Simulation summary

formula; symmetry; system; theory; length of the most stretched In–P bond at 0% tensile strain [angstrom]; length of the most stretched In–P bond at 1% tensile strain [angstrom]; length of the most stretched In–P bond at 2.5% tensile strain [angstrom]; length of the most stretched In–P bond at 5% tensile strain [angstrom]; length of the most stretched In–P bond at 7.5% tensile strain [angstrom]; length of the most stretched In–P bond at 10% tensile strain [angstrom]
In1 P1; F4̄3m, No. 216; under [221] uniaxial tensile stress; r2SCAN; 2.558; 2.568; 2.585; 2.615; 2.650; 2.689